Simulation summary

With RPBE-D3//r²SCAN+rVV10, we obtain for adsorbed H2 on Si(110):H with every surface Si site bearing one H (coverage 0.80 per nm², intact) (remark: not checked against measurements) an electronic adsorption energy ΔE_ads, exothermic negative of -0.05 eV. Calculations on SiH2I2 adsorbed on bare AlN(10-10) (coverage 1.08 per nm², intact) with ωB97M-V//r²SCAN+rVV10 (remark: not checked against measurements; at best metastable, as a reacted form is lower in r2SCAN+rVV10) yield an electronic adsorption energy ΔE_ads, exothermic negative of -3.33 eV. With r²SCAN+rVV10//rev-vdW-DF2, we obtain for Si2Cl6 on Si-terminated NbSi2(10-12) with a preadsorbed N(CH3)2 density of 3.3 × 10¹⁴ cm⁻² (1.53 nm² cell) (remark: the same calculation in rev-vdW-DF2 missed its lab check on clean surfaces; an adsorbed state may be short-lived) an adsorbate binding energy (negative = attractive) of -0.62 eV and a change in adsorption energy relative to the clean surface (positive = weaker binding) of -0.08 eV. Calculations on C2H4 adsorbed on bare wurtzite ZnO(10-10) (coverage 0.75 per nm², intact) with rev-vdW-DF2//r²SCAN+rVV10 yield an electronic adsorption energy ΔE_ads, exothermic negative of -0.70 eV. Calculations on O2 adsorbed on Rh(211) precovered with 1.7 hfac per nm² (1.78 nm² cell, hfac: hexafluoroacetylacetonate) with r²SCAN+rVV10//rev-vdW-DF2 (remark: the same calculation in rev-vdW-DF2 missed its lab check on clean surfaces; the layer has a lower arrangement that the search missed; the search may have missed a lower arrangement of the layer; the slab's lower magnetic state isn't used) yield an adsorbate binding energy (negative = attractive) of -1.94 eV. Calculations on SiH3CH3 on Si-terminated tetragonal MoSi2(112) with 12.1 preadsorbed O atoms per nm² (1.24 nm² cell) with RPBE//rev-vdW-DF2 (remark: the same calculation in rev-vdW-DF2 missed its lab check on clean surfaces; the surface itself rearranges; the layer has a lower arrangement that the search missed; may include a further rebuilding of the surface) yield an adsorbate binding energy (negative = attractive) of -0.06 eV. Calculations on HCOOH adsorbed on Mo(110) precovered with 5.3 I per nm² (1.12 nm² cell) with optB88-vdW//rev-vdW-DF2 (remark: the same calculation in rev-vdW-DF2 missed its lab check on clean surfaces) yield an adsorbate binding energy (negative = attractive) of -0.82 eV and a change in adsorption energy relative to the clean surface (positive = weaker binding) of 0.91 eV. With RPBE//rev-vdW-DF2, we obtain for Al(CH3CH(CH2)CH3)2Cl on D023-ZrAl3(110), Al-terminated (remark: the same calculation in rev-vdW-DF2 missed its lab check; some starts fell apart, so it may be short-lived) an adsorbate binding energy (negative = attractive) of -0.16 eV and an E_form using solid Al and CH4, HCl and H2 gases as references of 5.09 eV. Calculations on EtSH adsorbed on hydroxylated α-Al2O3(1-102), with 4.1 terminal OH and 4.1 bridging OH per nm² (coverage 0.82 per nm², intact) with r²SCAN+rVV10 (remark: not checked against measurements; at best metastable, as a reacted form is lower in r2SCAN+rVV10) yield an electronic adsorption energy ΔE_ads, exothermic negative of -1.19 eV. Calculations on EtCpH adsorbed on Ir(100) (EtCpH: 1-ethylcyclopentadiene) with r²SCAN+rVV10//rev-vdW-DF2 (remark: the same calculation in rev-vdW-DF2 missed its lab check) yield an adsorbate binding energy (negative = attractive) of -3.57 eV and a ΔE_f [CH4(g)/H2(g) reference] of 4.46 eV. With ωB97M-V//r²SCAN+rVV10, we obtain for adsorbed SF6 on hydroxylated bixbyite-type In2O3(111), 3.4 bridging OH/nm² (coverage 0.56 per nm², intact) (remark: not checked against measurements) an electronic adsorption energy ΔE_ads, exothermic negative of -0.40 eV. With ωB97M-V//r²SCAN+rVV10, we obtain for acetylacetone (enol) adsorbed on α-cristobalite SiO2(101) with 4.9 OCH3 per nm² (coverage 0.61 per nm², intact) (remark: not checked against measurements; distant slab atoms move, so it may depend on the cell's size) an electronic adsorption energy ΔE_ads, exothermic negative of -0.52 eV.